Compound, Symmetry, System, Functional, Remark, Result
HfZrO4, Pc, "F on O's site next to La on Hf's site, an ordered alloy, in its lowest form at each charge", HSE06, the supercell may bias an open shell's anisotropy; not checked against measurements, "change in formation energy at a hydrostatic volume change of -1.5% (charge -1, Fermi level at the valence band top) 336 meV; change in formation energy at a hydrostatic volume change of +1.5% (charge -1, Fermi level at the valence band top) -319 meV; change in formation energy at +2% biaxial strain in the (001) plane (charge -1, Fermi level at the valence band top) -512 meV; change in formation energy at -1% strain under uniaxial stress along [100] (charge -1, Fermi level at the valence band top) 43 meV"
theta-Al2O3, -, "Hf-vacancy pair (Hf_{Al}–V_{O}), global-minimum configuration found for each charge state", HSE06, not checked against measurements, "change in formation energy at a hydrostatic volume change of -1.5% (charge +1, Fermi level at the valence band top) 139 meV; change in formation energy at a hydrostatic volume change of +1.5% (charge +1, Fermi level at the valence band top) -142 meV; change in formation energy at -2% biaxial strain in the (001) plane (charge +1, Fermi level at the valence band top) 251 meV; change in formation energy at +2% biaxial strain in the (001) plane (charge +1, Fermi level at the valence band top) -298 meV; change in formation energy at -1% strain under uniaxial stress along [100] (charge +1, Fermi level at the valence band top) 35 meV; change in formation energy at +1% strain under uniaxial stress along [100] (charge +1, Fermi level at the valence band top) -37 meV"
wurtzite GaN, P63mc, "Ca on Ga's site next to Cd on Ga's site, in its lowest form at each charge", HSE06, not checked against measurements, "change in formation energy at a hydrostatic volume change of -1.5% (charge -1, Fermi level at the valence band top) 367 meV; change in formation energy at a hydrostatic volume change of +1.5% (charge -1, Fermi level at the valence band top) -361 meV; change in formation energy at -2% biaxial strain in the (001) plane (charge -1, Fermi level at the valence band top) 778 meV; change in formation energy at +2% biaxial strain in the (001) plane (charge -1, Fermi level at the valence band top) -986 meV; change in formation energy at -1% strain under uniaxial stress along [100] in the most favourable orientation (charge -1, Fermi level at the valence band top) 94 meV; change in formation energy at +1% strain under uniaxial stress along [100] in the most favourable orientation (charge -1, Fermi level at the valence band top) -182 meV"
HfO2, Pca21, "La on Hf's site next to N on O's site, in its lowest form at each charge", HSE06, not checked against measurements, "change in formation energy at a hydrostatic volume change of -1.5% (charge +2, Fermi level at the valence band top) 324 meV; change in formation energy at a hydrostatic volume change of +1.5% (charge +2, Fermi level at the valence band top) -329 meV; change in formation energy at -2% biaxial strain in the (001) plane (charge +2, Fermi level at the valence band top) 444 meV; change in formation energy at +2% biaxial strain in the (001) plane (charge +2, Fermi level at the valence band top) -439 meV; change in formation energy at -1% strain under uniaxial stress along [100] (charge +2, Fermi level at the valence band top) 125 meV; change in formation energy at +1% strain under uniaxial stress along [100] (charge +2, Fermi level at the valence band top) -127 meV"
cubic BN, -, "Be-C pair (Be_{B}–C_{N}), global-minimum configuration found for each charge state", HSE06, not checked against measurements, change in formation energy at a hydrostatic volume change of -1.5% (charge 0) 187 meV; change in formation energy at a hydrostatic volume change of +1.5% (charge 0) -187 meV; change in formation energy at -2% biaxial strain in the (001) plane in the most favourable orientation (charge 0) 331 meV; change in formation energy at +2% biaxial strain in the (001) plane in the most favourable orientation (charge 0) -428 meV; change in formation energy at -1% strain under uniaxial stress along [110] in the most favourable orientation (charge 0) 54 meV; change in formation energy at +1% strain under uniaxial stress along [110] in the most favourable orientation (charge 0) -126 meV
3C-SiC, F-43m, "Al-B pair (Al_{Si}–B_{C}), global-minimum configuration found for each charge state", HSE06, the pair may not be bound; not checked against measurements, "change in formation energy at a hydrostatic volume change of -1.5% (charge -2, Fermi level at the valence band top) 201 meV; change in formation energy at a hydrostatic volume change of +1.5% (charge -2, Fermi level at the valence band top) -200 meV; change in formation energy at -2% biaxial strain in the (001) plane in the most favourable orientation (charge -2, Fermi level at the valence band top) 169 meV; change in formation energy at +2% biaxial strain in the (001) plane in the most favourable orientation (charge -2, Fermi level at the valence band top) -668 meV; change in formation energy at -1% strain under uniaxial stress along [110] in the most favourable orientation (charge -2, Fermi level at the valence band top) -50 meV; change in formation energy at +1% strain under uniaxial stress along [110] in the most favourable orientation (charge -2, Fermi level at the valence band top) -179 meV"
wurtzite AlN, -, "S-N pair (S_{N}–N_{i}), global-minimum configuration found for each charge state", HSE06, the pair may not be bound; not checked against measurements, "change in formation energy at a hydrostatic volume change of -1.5% (charge +1, Fermi level at the valence band top) 359 meV; change in formation energy at a hydrostatic volume change of +1.5% (charge +1, Fermi level at the valence band top) -350 meV; change in formation energy at +2% biaxial strain in the (001) plane (charge +1, Fermi level at the valence band top) -647 meV; change in formation energy at -1% strain under uniaxial stress along [100] in the most favourable orientation (charge +1, Fermi level at the valence band top) 42 meV; change in formation energy at +1% strain under uniaxial stress along [100] in the most favourable orientation (charge +1, Fermi level at the valence band top) -158 meV"
cubic Y2O3, -, "Al-N pair (Al_{Y}–N_{O}), global-minimum configuration found for each charge state", HSE06, the supercell may bias an open shell's anisotropy; not checked against measurements, "change in formation energy at a hydrostatic volume change of -1.5% (charge +2, Fermi level at the valence band top) -57 meV; change in formation energy at a hydrostatic volume change of +1.5% (charge +2, Fermi level at the valence band top) 37 meV; change in formation energy at -2% biaxial strain in the (001) plane in the most favourable orientation (charge +2, Fermi level at the valence band top) -137 meV; change in formation energy at +2% biaxial strain in the (001) plane in the most favourable orientation (charge +2, Fermi level at the valence band top) 66 meV; change in formation energy at -1% strain under uniaxial stress along [110] in the most favourable orientation (charge +2, Fermi level at the valence band top) -99 meV; change in formation energy at +1% strain under uniaxial stress along [110] in the most favourable orientation (charge +2, Fermi level at the valence band top) -38 meV"
diamond-cubic Ge, Fd-3m, "As-Bi pair (As_{Ge}–Bi_{Ge}), global-minimum configuration found for each charge state", HSE06, -, change in formation energy at a hydrostatic volume change of -1.5% (charge 0) 110 meV; change in formation energy at a hydrostatic volume change of +1.5% (charge 0) -109 meV; change in formation energy at -2% biaxial strain in the (001) plane in the most favourable orientation (charge 0) 172 meV; change in formation energy at +2% biaxial strain in the (001) plane in the most favourable orientation (charge 0) -208 meV; change in formation energy at -1% strain under uniaxial stress along [110] in the most favourable orientation (charge 0) 28 meV; change in formation energy at +1% strain under uniaxial stress along [110] in the most favourable orientation (charge 0) -65 meV
rhombohedral LaAlO3, R-3c, "Ca replacing La (Ca_{La}), global-minimum configuration found for each charge state", HSE06, "rough, as the host's stress is far from linear; not checked against measurements", "change in formation energy at a hydrostatic volume change of -1.5% (charge -1, Fermi level at the valence band top) -38 meV; change in formation energy at a hydrostatic volume change of +1.5% (charge -1, Fermi level at the valence band top) 34 meV; change in formation energy at -2% biaxial strain in the (001) plane (charge -1, Fermi level at the valence band top) -119 meV; change in formation energy at +2% biaxial strain in the (001) plane (charge -1, Fermi level at the valence band top) -10 meV; change in formation energy at -1% strain under uniaxial stress along [100] in the most favourable orientation (charge -1, Fermi level at the valence band top) -85 meV; change in formation energy at +1% strain under uniaxial stress along [100] in the most favourable orientation (charge -1, Fermi level at the valence band top) -23 meV"
diamond cubic Si, Fd-3m, "Al–vacancy pair (Al_{Si}–V_{Si}), global-minimum configuration found for each charge state", HSE06, it may have changed its form, change in formation energy at a hydrostatic volume change of -1.5% (charge 0) -191 meV; change in formation energy at a hydrostatic volume change of +1.5% (charge 0) 104 meV; change in formation energy at +2% biaxial strain in the (001) plane in the most favourable orientation (charge 0) 32 meV; change in formation energy at -1% strain under uniaxial stress along [110] in the most favourable orientation (charge 0) -133 meV
monoclinic ZrO2, P2_1/c, "Nb-Sc pair (Nb_{Zr}–Sc_{Zr}), global-minimum configuration found for each charge state", HSE06, the supercell may bias an open shell's anisotropy; not checked against measurements, "change in formation energy at a hydrostatic volume change of -1.5% (charge -1, Fermi level at the valence band top) -29 meV; change in formation energy at a hydrostatic volume change of +1.5% (charge -1, Fermi level at the valence band top) 50 meV; change in formation energy at -2% biaxial strain in the (001) plane (charge -1, Fermi level at the valence band top) 6 meV; change in formation energy at +2% biaxial strain in the (001) plane (charge -1, Fermi level at the valence band top) 29 meV; change in formation energy at -1% strain under uniaxial stress along [100] (charge -1, Fermi level at the valence band top) 23 meV; change in formation energy at +1% strain under uniaxial stress along [100] (charge -1, Fermi level at the valence band top) -20 meV"